baddeleyite-type HfO2, pair made of Nb replacing Hf and Mg replacing Hf (NbHf–MgHf), net charge -1 e by r2SCAN (remark: such values missed their lab check, which had only other elements) => initial-state Hf 4f core-level binding energy shift relative to the pristine crystal for an atom 3.2 Å from the defect center -0.16 eV, initial-state Hf 4f core-level binding energy shift relative to the pristine crystal for an atom 3.6 Å from the defect center -0.32 eV, hafnium 4f initial-state core-level shift (CLS) in binding energy with respect to the pristine crystal, for the one atom with the lower value among 2 inequivalent types 4.4 Å from the center of the defect -0.37 eV, initial-state Hf 4f core-level binding energy shift relative to the pristine crystal for an atom 4.4 Å from the defect center (higher value of 2 inequivalent site types at that distance) -0.26 eV